DFT results

monoclinic HfO2 (P21/c), N on O's site next to Sn on Hf's site by r²SCAN → complex binding energy (energy released on pairing) for ($\mathrm{N_{O}}$-$\mathrm{Sn_{Hf}}$)$^{4+}$ from $\mathrm{N_{O}}^{4+}$ + $\mathrm{Sn_{Hf}}^{0}$ 0.09 eV, complex binding energy (energy released on pairing) for ($\mathrm{N_{O}}$-$\mathrm{Sn_{Hf}}$)$^{2+}$ from $\mathrm{N_{O}}^{2+}$ + $\mathrm{Sn_{Hf}}^{0}$ 0.28 eV, complex binding energy (energy released on pairing) for ($\mathrm{N_{O}}$-$\mathrm{Sn_{Hf}}$)$^{+}$ from $\mathrm{N_{O}}^{+}$ + $\mathrm{Sn_{Hf}}^{0}$ 0.41 eV, complex binding energy (energy released on pairing) for ($\mathrm{N_{O}}$-$\mathrm{Sn_{Hf}}$)$^{-}$ from $\mathrm{N_{O}}^{-}$ + $\mathrm{Sn_{Hf}}^{0}$ 0.29 eV